Cu5S3Se2 (space group R3m, No. 160) by PET-OMat-S (machine-learned potential) (remark: without LO-TO splitting) -> highest zone-center phonon frequency 300 cm-1
Ag9InSnSb (space group P4mm, No. 99) by SevenNet-l3i5 (machine-learned potential) (remark: without LO-TO splitting) -> highest zone-center phonon frequency 126 cm-1